{"compound": "monoclinic diarsenic triselenide", "system": "Bi_As, Wyckoff position 4e, coordinated by 3 Se at 2.43 Å on average", "method": "r2SCAN+rVV10 with HSE06 band edges", "sole stable charge state [e]": 0.00}
{"compound": "ferroelectric strontium bismuth tantalum oxide", "system": "Ba_Sr", "method": "r2SCAN with HSE06 band edges", "sole stable charge state [e]": 0.00}
{"compound": "rhombohedral dibismuth tritelluride", "system": "Sb_Bi", "method": "HSE06", "remark": "this method missed its lab check", "sole stable charge state [e]": 0.00}
{"compound": "ZrO2", "space_group": "Pca21", "system": "Hf on Zr's site", "method": "DD-RSH-CAM", "remark": "a further charge may be stable", "sole stable charge state [e]": 0.00}
{"compound": "Al4Sb3As", "space_group": "P-43m", "system": "Er_Al, ordered alloy", "method": "DD-RSH-CAM", "sole stable charge state [e]": 0.00}
{"compound": "anatase titanium(IV) oxide", "system": "Pb_Ti", "method": "r2SCAN with HSE06 band edges", "remark": "a further charge may be stable", "sole stable charge state [e]": 0.00}
{"compound": "MgZn3Se4", "space_group": "P-43m", "system": "Co_Mg, ordered alloy", "method": "DD-RSH-CAM", "remark": "this method missed its lab check", "sole stable charge state [e]": 0.00}
{"compound": "Ga7AlAs8", "space_group": "F-43m", "system": "Gd_Al, ordered alloy", "method": "r2SCAN with HSE06 band edges", "sole stable charge state [e]": 0.00}
{"compound": "rhombohedral dibismuth triselenide", "system": "Cr_Bi", "method": "HSE06", "remark": "this method missed its lab check", "sole stable charge state [e]": 0.00}
{"compound": "luzonite Ga3AlAs4", "space_group": "P-43m", "system": "Gd_Ga, ordered alloy", "method": "HSE06", "sole stable charge state [e]": 0.00}
{"compound": "GaAl3P4", "space_group": "P-43m", "system": "B_Ga, ordered alloy", "method": "HSE06", "sole stable charge state [e]": 0.00}